{"formula": "C6H8CdN10O4", "sg": "C2/c, #15", "case": "(1 1 0) surface plane, H termination above N", "xc": "r2SCAN+rVV10", "filled surface states above valence top [eV]": 0.35, "empty surface states below conduction bottom [eV]": 0.17, "tensile surface stress averaged over directions [N/m]": 0.2}
{"formula": "Ca2Sb2S5", "sg": "P21/c, #14", "case": "(1 0 -1) surface plane, Sb2S termination above S", "xc": "r2SCAN+rVV10", "surface energy [J/m2]": 0.6}